First-principles data

* AlSbO$_3$S [Cmcm]: r2SCAN+rVV10 magnetization M 0.00 Bohr magnetons per atom
* CaTiVCoCu [R-3m]: r2SCAN meta-GGA calculated bandgap 0.00 eV